Pt3Cu2B [P4332] was studied in r2SCAN, where its volume equals 12.9 Å³ per atom.
Within r2SCAN+rVV10, RuSbS [Pbca] is found to have a bulk modulus of 150 GPa.
Within HSE06, RbBeP [P4/nmm, No. 129] is found to have a calculated least direct gap of 1.81 eV.
Ca₅CuV₃O₁₃ [P6₃/m, No. 176] was studied in r2SCAN, where its formation energy equals -2.95 eV per atom.
CsZnScTe₃ [Cmcm, No. 63] was studied in r2SCAN, where its density equals 5.01 g/cm³, its energy above competing phases equals -24 meV/atom and its cohesive energy equals 3.37 eV/atom.
Ag₂AuSb [Cmcm, No. 63] was studied in r2SCAN, where its formation energy equals 0.04 eV per atom.
Mg₇PtMo₁₆O₅₆ [P1, No. 1] was studied in HSE06, where its formation energy equals -2.08 eV per atom.
Ba₃(O₂)₇ [C2/m, No. 12] was studied in r2SCAN+rVV10, where its density equals 3.72 g/cm³, its energy above competing phases equals 35 meV/atom and its cohesive energy equals 3.88 eV/atom.
LaYO₃ [C2/m, No. 12] was studied in PBEsol, with faces that a learned potential relaxed and DFT didn't, where its formation energy of a 5 nm particle, from slabs that a learned potential relaxed and DFT didn't equals -3.390 eV per atom.
Tl3InTiGeO10 [P21/m] was studied in HSE06, where its calculated band gap equals 1.77 eV.
RbGe₄Nb₁₆Te₁₆ [Pm, No. 6] was studied in r2SCAN+rVV10, where its formation energy equals -0.63 eV per atom.
the Sc₃GeS₂(1 0 3) surface [Immm, No. 71] was studied in r2SCAN, where its work function equals 3.40 eV.